Simulation summary

1. RhSi (space group P213), 0.2 at.% excess Rh: PBEsol + transition-state theory with r2SCAN vibrations (remark: the same calculation in r2SCAN missed its lab check on diffusion in compounds; a lower path may exist) activation energy for net-transport (not tracer) diffusion of Rh at 300 °C 1.11 eV, base-10 logarithm of the net-transport diffusion coefficient of rhodium, as distinct from its tracer value, in cm²/s at 100 °C -21.7, base-10 logarithm of the net-transport diffusion coefficient of rhodium, as distinct from its tracer value, in cm²/s at 300 °C -16.5, base-10 logarithm of the net-transport diffusion coefficient of rhodium, as distinct from its tracer value, in cm²/s at 400 °C -15.0
2. MoO2S⁺ → MoOS⁺ + O (gas phase): ωB97M-V//ωB97X-D3(BJ) (remark: not checked against measurements) ΔE of dissociation at 0 K 4.44 eV
3. a-Al2O3 with an OH site density of 7.2 sites/nm², Mo(CO)6 adsorbed on a full inhibitor layer of acetic acid (bound by AcOH + OH* → C2H3O2* + H2O; 5.4 per nm²), less one molecule per cell,, 1.11 nm² supercell: ωB97M-V//r2SCAN+rVV10 (remark: not checked against measurements; one patch of a glass that a learned potential made; the reference layer relaxed to a lower form; the slab has a lower form) adsorption energy of the intact molecule, negative when bound -0.79 eV
4. α-cristobalite SiO2(101) with 4.9 single silanols per nm², reaction O-Hf(C5H5)(NMe2)(OH)* + H2O → O-Hf(C5H5)(OH)2* + HNMe2 (co-reactant's ligand exchange; following O-H* + HfCp(NMe2)3 → O-Hf(C5H5)(NMe2)2* + HNMe2 and then O-Hf(C5H5)(NMe2)2* + H2O → O-Hf(C5H5)(NMe2)(OH)* + HNMe2; the grafted Hf is bonded to one O of the surface), 1.63 nm² cell: RPBE//r2SCAN+rVV10 (remark: not checked against measurements) ΔE_ads before reaction (negative if bound) -0.25 eV, reaction energy ΔE, separated reactants → separated products -0.94 eV, pre-desorption reaction energy, from separated reactants to adsorbed products -0.72 eV, desorption energy E_des (gaseous product) -0.22 eV